cesium copper antimonide (Cs₅CuSb₂) (space group R3̄m) was studied in SevenNet-0 (machine-learned potential), where its formation energy equals -0.33 eV/atom.